Task: estimate the r2SCAN+rVV10 result for the band of the O-H stretch of hydrogen-bonded OH bonded to Si (the higher in wavenumber of 2 such; one mode per cell) at the reacting site after the step O-H* + SiMe3(OMe) → O-SiMe2(OMe)* + CH4 on SiO2(101) (α-cristobalite, 4.9 single silanols/nm²) (cell covering 1.6 square nanometres) (remark: not checked against measurements; the product may have lower forms).
Answer: I_IR per cell (E ⊥ surface) 200 km/mol